Simulation summary

crystal & space group & system & functional & remark & maximum zone-center phonon frequency (no LO-TO splitting) [1/cm] \\
\hline
Ba$_5$Ga$_5$Ge & P-6m2, No. 187 & - & PET-OMAD-S (machine-learned potential) & without LO-TO splitting & 202 \\
K$_2$Ga$_2$IBr$_5$ & P1, No. 1 & - & DFT-PBEsol & without LO-TO splitting & 210 \\
zinc metasilicate & Amm2, No. 38 & - & SOGGA & without LO-TO splitting & 983 \\
LiHfRhSn & F-43m, No. 216 & - & DFT (LDA) & without LO-TO splitting & 400 \\
COSe & R3m, No. 160 & +4.5% biaxial (10-10) strain at constant perpendicular cell length & SevenNet-l3i5+D3(BJ) (machine-learned potential) & without LO-TO splitting & 2056 \\
Ru$_4$Fe$_2$NiAl$_7$ & C2/m, No. 12 & - & PET-OMat-S (machine-learned potential) & without LO-TO splitting & 371 \\
MoPtGa & Cmmm & - & SevenNet-l3i5 (machine-learned potential) & without LO-TO splitting & 203 \\
C5H5NO3 & Pnma & at 2 GPa & SevenNet-0+D3(BJ) (machine-learned potential) & without LO-TO splitting & 3296 \\
AgAu$_3$Ga$_4$O$_8$ & R-3m, No. 166 & - & DFT-PBEsol & without LO-TO splitting & 662 \\
CH4 & I-43m & at 1 GPa & vdW-DF & without LO-TO splitting & 3057 \\
Au$_7$Al$_3$ & C2/m, No. 12 & - & PET-MAD-S 1.6 (machine-learned potential) & without LO-TO splitting & 301 \\
C$_{12}$H$_{18}$Cd$_2$Cl$_4$N$_6$Te$_2$ & P-1, No. 2 & - & rVV10 & without LO-TO splitting & 3320 \\
Rb$_2$SeI$_6$ & Fm-3m, No. 225 & - & vdW-DF-C09 & without LO-TO splitting & 185 \\
Rh$_2$GeAs & Pmc2$_1$, No. 26 & - & MACE-MPA-0 (machine-learned potential) & without LO-TO splitting & 239 \\
BaIrGa$_2$ & P6$_3$/mmc, No. 194 & - & SevenNet-0 (machine-learned potential) & without LO-TO splitting & 168 \\
HfZr2SnTe8 & P2/m & - & rVV10 & without LO-TO splitting & 197 \\
CdMoIr$_2$ & P4/mmm, No. 123 & - & DFT-HSE06 & without LO-TO splitting & 260 \\
SrPdSb$_3$ & I4mm, No. 107 & - & PET-OMat-S (machine-learned potential) & without LO-TO splitting & 154 \\
Au2CoSn & F-43m & - & optPBE-vdW & without LO-TO splitting & 125 \\
Co$_5$Al & P-62m, No. 189 & - & EAM (force field) & without LO-TO splitting & 391 \\
KBaP & F-43m, No. 216 & - & DFT-PBEsol & without LO-TO splitting & 177 \\
VFe$_6$Ni$_7$ & P4/mmm, No. 123 & - & PET-OMat-S (machine-learned potential) & without LO-TO splitting & 283 \\
MgSnB$_4$ & P6/mmm, No. 191 & - & DFT-PBEsol & without LO-TO splitting & 599 \\
Mg$_2$Sc$_2$O$_5$ & P6$_3$/mmc, No. 194 & - & DFT-PBEsol & without LO-TO splitting & 688 \\